compound, case, functional, remark, energy of mixing from BN and AlN as such sheets [meV/atom]
Al1 B1 N2, isolated sheet, revPBE, doubtful: the cell and its end members may not have kept one structure, 289.7
Al1 B3 N4, isolated sheet, LAK, doubtful: it includes the strain energy of another functional's geometry, 272.0